First-principles data

compound	space group	system	functional	remark	result
LiH$_2$OBr	Cmcm	neutral lithium vacancy (2-fold site), 40-atom cell, from the pure elements	PET-OMat-S+D3(BJ) (machine-learned potential)	-	formation enthalpy 3.5 eV
V$_5$TaN$_6$	P$\bar{6}$2m	-	PBE	-	density of states within about 0.4 eV of the Fermi energy 0.366 states/eV per atom
R8 Ge	-	substitutional carbon atom (site 1 of 2), 1 in 32	GFN1-xTB (tight binding)	-	density of states within about 0.4 eV of the Fermi energy 0.174 states/eV per atom
AgRu	R$\bar{3}$m	-	PBEsol	-	theoretical band-gap energy 0.0 eV
GeAsSe	-	neutral arsenic vacancy in a sheet, 24-atom cell	PBE+D3(BJ)	doubtful	work function Φ 4.6 eV
NiTi$_7$Si$_8$	Cm	neutral silicon vacancy (site 6 of 6), 32-atom cell, from the pure elements	PBE	-	formation enthalpy 2.1 eV
Cd$_2$Br$_3$Cl	-	ultrathin sheet	r²SCAN+D3(BJ)	-	conduction band minimum below the vacuum level 3.7 eV
InScN$_2$	P3m1	(11$\bar{2}$0) face, 7.1 Å film	PBEsol	-	theoretical band-gap energy 1.3 eV